First-principles data

formula & symmetry & system & method & remark & energy relative to the ordered I4mm structure [meV/atom] \\
\hline
Rb2I3BrF2 & Cmcm, No. 63 & Amm2 configuration, 50% heteroatomic pairs & PBE0-1/3+SOC & doubtful: it includes the strain energy of another functional's geometry & -3.198 \\